Task: estimate the DFT (PBEsol) result for Co4Zr3Ge2Si2 [Immm].
Answer: density 7.62 g/cm^3, E_hull (compound itself excluded from the hull) -10 meV/atom and total density of states (TDOS) at EF 0.80 per eV per atom

Task: estimate the r2SCAN+rVV10, without spin-orbit coupling, over all directions result for Tl2CdGeTe4 [I-42m].
Answer: electron band mass 0.24 m0

Q: What does r2SCAN+rVV10 give for monoclinic double perovskite TaDySr2O6 (remark: without LO-TO splitting)?
A: The maximum zone-center phonon frequency (no LO-TO splitting) is 810 cm-1.

Q: What does r2SCAN+rVV10 give for Sc4GeTe3 [Cmmm]?
A: The density is 5.45 g/cm^3, the E_hull (compound itself excluded from the hull) is 13 meV/atom, the E_coh is 4.84 eV per atom and the total density of states (TDOS) at EF is 0.48 per eV per atom.

Task: estimate the DFT (PBEsol) result for Al4Mo [Cm].
Answer: volume 15.8 Å³/atom

Task: estimate the DFT (PBEsol) result for SnNi3 [P6_3/mmc].
Answer: K0 191 GPa

Q: What does Boltzmann equation in r2SCAN give for TaRuSb [F-43m]?
A: The relative coherence contribution to the lattice thermal conductivity at room temperature (BTE, r2SCAN) is 0.28 %, the κph anisotropy ratio (max/min, 300 K, r2SCAN-BTE) is 1.00, the minimum principal component of κph(300 K) from the BTE at the r²SCAN level is 22.43 W/(m K), the mean relative phonon linewidth at room temperature (BTE, r2SCAN) is 0.49 % and the mean phonon thermal conductivity at room temperature calculated with the r2SCAN functional is 22.4 W/(m K).

Q: What does DFT (r2SCAN) give for AuSi [Pnma]?
A: The shear modulus is 15 GPa and the E-modulus is 43 GPa.